Calculated properties

Q: What does rev-vdW-DF2//r2SCAN+rVV10 give for acetylacetone (enol) adsorbed on GaN(0001), with H on three in four of the top Ga atoms (molecular adsorption, coverage 0.95 nm⁻²) (remark: not checked against measurements; the slab has an unscreened polarization field; at best metastable, as a reacted form is lower in r2SCAN+rVV10; a bond of the surface opens)?
A: The E_ads (negative for stable adsorption) is -1.42 eV.

Task: estimate the TASK result for C on Si's site with added H near the interface of SiO2 on Si(001) (model 3) (3.6 Å into the Si from interface 1) (remark: one site in one model; one charge is only metastable; the same calculation in HSE06 missed its lab check).
Answer: thermodynamic transition level ε(+1/0) relative to the Si valence band maximum -0.30 eV